Simulation summary

formula & method & remark & hopping barrier on the upper terrace [eV] & hopping barrier along the step's foot [eV] & barrier for descending the step by a hop, from its upper edge [eV] & Ehrlich-Schwoebel barrier by a hop (descent saddle less terrace saddle) [eV] \\
\hline
isolated Au atom adsorbed at the B-type ledge of Ru(0001) (triangular microfacet geometry) & GGA-PBEsol & the same calculation in r2SCAN+rVV10 missed its lab check on barriers & 0.126 & 0.538 & 0.424 & 0.309 \\